rubidium copper indium chloride (RbCuInCl6) (#5) by HSE06 hybrid DFT -> computed E_g 2.93 eV
Fe3Co (Pmma) by r2SCAN meta-GGA -> Co–Co nearest-neighbor distance 2.43 Å, first-neighbor distance r(Fe–Co) 2.45 Å, Fe–Fe nearest-neighbor distance 2.46 Å
titanium gallium tin carbide (Ti4GaSnC2) (#187) by r2SCAN meta-GGA -> real dielectric function ε_1(633 nm) 3.3, imaginary part of the dielectric function at 633 nm 20
francium ruthenium oxide (Fr3Ru2O8) (#166) by r2SCAN meta-GGA -> mean Bader basin volume V_Bader of Fr 38.5 Å^3, mean Bader basin volume V_Bader of Ru 12.6 Å^3, mean Bader basin volume V_Bader of O 18.6 Å^3